Simulation summary

r²SCAN run on Sr₂Zn₂OSe₂F₂ (space group No. 139), on the lattice of Ba2Zn2OSe2F2 finished: average nearest-neighbor distance = 2.456 Å, average of the 4 shortest interatomic distances from the Sr site = 2.545 Å
GGA-PBEsol run on CuInAl3GaSe8 (space group R3m) finished: V/N = 21.7 Å3/atom